DFT results

According to PBE+D3(BJ), a sheet of SnGe2S3Se3 in P31m (1 layer) (remark: doubtful) has an E_vac − E_VBM of 5.71 eV.
At the HSE06@PBE level, the (100) surface plane of HfO4Zr in I-4m2, No. 119 (d_slab = 4.0 Å) shows an E_vac − E_VBM of 8.32 eV.
According to PBEsol, the (11-20) surface plane of AlAsGaSb in R3m, No. 160 (d_slab = 8.4 Å) has an E_vac − E_VBM of 4.91 eV.
According to r2SCAN+D3(BJ), a two-dimensional structure of AuI4Li in P21/c, No. 14 (layer count 1) has an E_vac − E_VBM of 6.36 eV.
At the HSE06 level, a sheet of BiSbSeTe2 (remark: doubtful) shows an E_vac − E_VBM of 5.62 eV.
According to r2SCAN, the (110) surface plane of GeO4Si in C2221, No. 20 (d_slab = 10.0 Å) has an E_vac − E_VBM of 8.38 eV.
At the AM05 level, the (11-20) surface of Cd5S4Se in R3m (6.2 Å film) shows an E_vac − E_VBM of 5.66 eV.
At the PBEsol level, a film with its surfaces parallel to the (110) planes of Na2Se (~10 Å thick, outermost Na replaced by Ag) shows an E_vac − E_VBM of 5.56 eV.
At the PBE+D4 level, the (11-20) surface plane of AlAs3Ga3Sb in P3m1, No. 156 (d_slab = 10.3 Å) shows an E_vac − E_VBM of 4.79 eV.
According to PBEsol, the (110) surface plane of AuPbY in F-43m, No. 216 (d_slab = 4.8 Å) has an E_vac − E_VBM of 3.88 eV.
According to WC, the (11-20) surface plane of LaO3Y in P3m1, No. 156 (d_slab = 7.6 Å) has an E_vac − E_VBM of 4.03 eV.
According to PBEsol, the (110) surface plane of anatase-type O2Zr in I41/amd, No. 141 (d_slab = 7.0 Å) has an E_vac − E_VBM of 5.83 eV.
At the LDA level, a two-dimensional structure of alpha-HgI2 (3L) shows an E_vac − E_VBM of 6.18 eV.
According to PBEsol, the (010) surface plane of AlGa3N4 in Cm, No. 8 (d_slab = 6.3 Å) has an E_vac − E_VBM of 5.94 eV.
According to r2SCAN+rVV10, a two-dimensional structure of rucklidgeite (Bi2PbTe4) (layer count 1) has an E_vac − E_VBM of 5.60 eV.
According to r2SCAN, the (110) surface of tetragonal SiS2 in I-42d (7.8 Å film) has an E_vac − E_VBM of 7.01 eV.
According to HSE06+D3(BJ), a film with its surfaces parallel to the (11-20) planes of CGe3 (~7 Å thick, outermost Ge replaced by Sn) (remark: doubtful: the step to a band edge, which was taken from another method's bands, may not hold here) has an E_vac − E_VBM of 4.27 eV.
At the PW91 level, the (010) surface plane of CaP4SrZn4 in C2/m, No. 12 (d_slab = 8.0 Å) shows an E_vac − E_VBM of 3.79 eV.
According to rSCAN, the (11-20) surface plane of ClTeY in P63mc, No. 186 (d_slab = 8.5 Å) has an E_vac − E_VBM of 5.60 eV.
At the HSE06@PBE level, the (100) surface of InGaN2 in Pmn21 (8.5 Å film) shows an E_vac − E_VBM of 6.24 eV.
According to r2SCAN+D3(BJ), a two-dimensional structure of INdO in P4/nmm, No. 129 (layer count 1) has an E_vac − E_VBM of 6.51 eV.
According to WC, the (100) surface plane of Mg4O5Zn in C2/m, No. 12 (d_slab = 17.2 Å) has an E_vac − E_VBM of 4.08 eV.
At the LDA level, a two-dimensional structure of Ga2SeTe in P3m1, No. 156 (3L) (remark: doubtful) shows an E_vac − E_VBM of 4.70 eV.
According to PBE+D3(BJ), a two-dimensional structure of MoSe4W in Cm, No. 8 (layer count 1) has an E_vac − E_VBM of 5.18 eV.
At the PBE level, the (11-20) surface plane of Cd2SeTe in P3m1, No. 156 (d_slab = 6.8 Å) shows an E_vac − E_VBM of 5.62 eV.
According to PBE, the (010) surface plane of Al2BaSi2 in Pnma, No. 62 (d_slab = 4.3 Å) has an E_vac − E_VBM of 3.65 eV.
At the revPBE+D3(BJ) level, the (110) surface plane of ClIRb2 in P4/mmm, No. 123 (d_slab = 14.6 Å) shows an E_vac − E_VBM of 4.66 eV.
At the PBEsol level, the (001) surface of scheelite-type PbWO4 in I41/a (11.9 Å film) shows an E_vac − E_VBM of 7.09 eV.
At the HSE06@PBE level, the (110) surface of Pb5S4Te in I4/m (13.4 Å film) shows an E_vac − E_VBM of 4.56 eV.
According to PBE, the (110) surface plane of zinc-blende AlP in F-43m, No. 216 (d_slab = 7.7 Å) has an E_vac − E_VBM of 5.78 eV.
At the HSE06@PBE level, the (10-11) surface of CaCd2Sb2 in P-3m1 (10.6 Å film) shows an E_vac − E_VBM of 4.56 eV.
At the PBE level, the (10-10) surface plane of F3Lu in P-3m1, No. 164 (d_slab = 6.7 Å) shows an E_vac − E_VBM of 8.91 eV.